First-principles data

We ran PBEsol on a (1 0 0) slab of Ti<sub>2</sub>Au<sub>3</sub> (No. 129) (film thickness 6.7 Å) and found that its density of states within about 0.2 eV of the Fermi level is 1.070 states/eV per atom, its spin polarisation near the Fermi level is 28.81 % and its largest spin moment on one atom is 1.021 μB. When a (1 1 0) slab of ZrRuFeSn (No. 216) (film thickness 11.1 Å) is calculated with BEEF-vdW, the net magnetic moment is 0.17 μB/atom. When SrLaCu<sub>2</sub>As<sub>2</sub> (No. 164) is calculated with r2SCAN+SOC, the density of states within about 0.2 eV of the Fermi level is 0.328 states/eV per atom. When a (1 1 0) slab of chalcopyrite CdSnSb<sub>2</sub> (film thickness 18.4 Å) is calculated with r2SCAN, the surface energy is 0.47 J/m2. When an atomically thin sheet of RhTeBr (No. 156) (2L) is calculated with rVV10 (remark: doubtful), the electron affinity is 4.19 eV. We ran HISS on a (11-20) slab of Sc<sub>2</sub>AsSe (No. 166) (film thickness 3.8 Å) and found that its work function is 3.19 eV. We ran HSE06 on zirconium-site nickel (Ni<sub>Zr</sub>) in ZrS<sub>3</sub> (zirconium trisulfide) (No. 11) (1-in-8 replacement) (remark: doubtful: it includes the strain energy of another functional's geometry) and found that its substitution energy is 6.16 eV. We ran HSE06 on indium-site silicon (Si<sub>In</sub>) in CuAu-ordered copper indium sulfide (No. 115) (1-in-8 replacement) (remark: doubtful: it includes the strain energy of another functional's geometry) and found that its substitution energy is 1.67 eV. Experiment gives NaCrSe2 (R-3m) an ordered moment of 2.3 μB (for Cr, neutron diffraction). We ran PBEsol on NaCrSe2 (R3m) and found that its largest spin moment on one atom is 2.942 μB. When aluminum-site silicon (Si<sub>Al</sub>) (next to 4 Al and 8 Ta) in Ta<sub>5</sub>Al<sub>3</sub> (No. 65) (1-in-12 replacement) is calculated with r2SCAN, the lattice constant a is 8.494 Å, the lattice constant b is 8.735 Å, the lattice constant c is 3.649 Å, the mean distance from the doped site to its 12 nearest neighbours is 2.874 Å and the change in volume per atom is -0.522 %. We ran r2SCAN+rVV10 on Ni<sub>5</sub>GeS<sub>2</sub> (No. 139) and found that its density of states within about 0.2 eV of the Fermi level is 0.619 states/eV per atom. We ran PBEsol on a neutral Ga-on-La antisite in La2Pt3InGa4 (P-4m2) (30-atom cell) and found that its density of states within about 0.4 eV of the Fermi level is 0.537 states/eV per atom. When a neutral phosphorus vacancy (V<sub>P</sub>) in Zr<sub>4</sub>GaPN<sub>2</sub> (No. 187) (supercell of 32 atoms) is calculated with r2SCAN+SOC, the density of states within about 0.4 eV of the Fermi level is 0.344 states/eV per atom. We ran PET-MAD-S 1.6 (machine-learned potential) on calcium-site hafnium (Hf<sub>Ca</sub>) in CaMgSn<sub>6</sub> (No. 123) (1-in-4 replacement) and found that its substitution energy is 1.60 eV. We ran PBEsol on a neutral germanium vacancy (V<sub>Ge</sub>) (site 1 of 2) in Ge<sub>2</sub>HfTiO<sub>6</sub> (No. 160) (40 atoms per supercell, pure elements as reference) and found that its formation energy is 2.71 eV. When a (0 1 0) slab of Ga<sub>2</sub>Al<sub>3</sub>As<sub>5</sub> (No. 8) (film thickness 8.0 Å) is calculated with r2SCAN+D3(BJ), the surface energy is 0.94 J/m2.